Computed values

Ge (Fd-3m), [111] tensile deformation with full transverse and shear relaxation
functional: r2SCAN
d(Ge–Ge) (most elongated Ge–Ge bond, tensile strain ε = 12.5%): 2.707 Å
d(Ge–Ge) (most elongated Ge–Ge bond, tensile strain ε = 15%): 2.771 Å
d(Ge–Ge) (most elongated Ge–Ge bond, tensile strain ε = 17.5%): 2.850 Å
d(Ge–Ge) (most elongated Ge–Ge bond, tensile strain ε = 20%): 2.932 Å
d(Ge–Ge) (most elongated Ge–Ge bond, tensile strain ε = 22.5%): 3.060 Å